* m-ZrO2: r2SCAN meta-GGA mean linear thermal expansion (100 K) 2.0 ppm/K, mean linear thermal expansion (200 K) 4.7 ppm/K, mean linear thermal expansion (300 K) 6.1 ppm/K, mean linear thermal expansion (400 K) 6.8 ppm/K, mean linear thermal expansion (500 K) 7.1 ppm/K, mean linear thermal expansion (700 K) 7.5 ppm/K; vs experiment: linear thermal expansion coefficient = 8 10⁻⁶/K (monoclinic, approximate)
* HgMgSi2As4 in #82: r2SCAN meta-GGA mean linear thermal expansion (100 K) 2.2 ppm/K, mean linear thermal expansion (200 K) 4.9 ppm/K, mean linear thermal expansion (300 K) 6.0 ppm/K, mean linear thermal expansion (400 K) 6.4 ppm/K, mean linear thermal expansion (500 K) 6.6 ppm/K, mean linear thermal expansion (700 K) 6.8 ppm/K